Compound, Case, Theory, Remark, Intrinsic coercive field from the path's steepest slope (forward) [MV/cm], Intrinsic coercive field from the path's steepest slope (backward) [MV/cm]
"vacancy-compensated Nd-doped Pca2₁ ZrO₂, Nd on 6.25% of cation sites and vacancies on 1.56% of O sites", "(111) film at -2% biaxial strain, one quasi-random Zr30Nd2O63 cell, uniform polarization reversal with oxygen crossing the cation planes, through Pbcm", DFT (r2SCAN), the same calculation in r2SCAN+rVV10 missed its lab check; real films switch at far lower fields, 13.4, 13.5
polar orthorhombic (Pca21) Hf0.5Zr0.5O2 with N on 3.12% of the anion sites and compensating vacancies on 1.56% of the O sites, "(001) film at -2% biaxial strain, one quasi-random Hf16Zr16O61N2 cell, uniform polarization reversal through the tetragonal structure", DFT (LDA), the same calculation in r2SCAN+rVV10 missed its lab check; real films switch at far lower fields, 11.4, 8.0
Zn-Hf co-doped wurtzite GaN with 8.33% Zn and 8.33% Hf on the cation sites, "(0001) film at 0% biaxial strain, one quasi-random Ga40Zn4Hf4N48 cell, uniform polarization reversal through the layered hexagonal structure", r2SCAN+rVV10, this method missed its lab check; real films switch at far lower fields, 37.0, 36.7
"vacancy-compensated Cr-doped Pca2₁ Hf₀.₅Zr₀.₅O₂, Cr on 12.5% of cation sites and vacancies on 3.12% of O sites", "stress-free, one quasi-random Hf14Zr14Cr4O62 cell, uniform polarization reversal with the polar and spacer layers swapping roles", DFT (r2SCAN), the same calculation in r2SCAN+rVV10 missed its lab check; real films switch at far lower fields, 7.5, 5.6